Calculated properties

Q: What does rev-vdW-DF2//r2SCAN+rVV10 give for the reaction MoOF4 → MoOF3* + F* (opening one of the surface's Si-O bonds) on methyl-functionalized amorphous SiO<sub>2</sub> (model of SiOCH) with 2.8 Si-CH<sub>3</sub>/nm² and 1.4 OH/nm² (1.45 nm² supercell) (remark: r2SCAN+rVV10 missed its lab check on barriers; a higher saddle may lie on the way; one patch of a glass that a learned potential made; the slab may have a lower form)?
A: The activation energy from the adsorbed state is 1.06 eV and the transition-state energy relative to the separated reactants is 0.36 eV.

Q: What does HSE06-D3(BJ)//r2SCAN+rVV10 give for the etch step (*Si)(*SiH)2SiH + HF(g) → (*Si)(*SiH)2SiF + H2(g) (HF replacing H) on Si(110), with one H on each top Si atom (1.25 nm² cell) (remark: r2SCAN+rVV10 missed its lab check on barriers)?
A: The activation barrier relative to the adsorbed reactants is 1.50 eV, the transition-state energy relative to the separated reactants is 1.38 eV and the E<sub>a</sub>,rev (from adsorbed products) is 2.25 eV.